First-principles data

bond scission of adsorbed CH3N that gives CH2N* and H* on iridium (111) by rev-vdW-DF2 (remark: this method missed its lab check) → activation energy from the adsorbed reactant 1.03 eV
ionizing collision of an electron with a free MnO3Cl molecule producing MnO3 + Cl⁺ + 2e by r2SCAN-D4//ωB97X-D3(BJ) (remark: not checked against measurements; the double hybrid and the other functionals disagree) → minimum energy thermochemically required for the reaction at 0 K 15.93 eV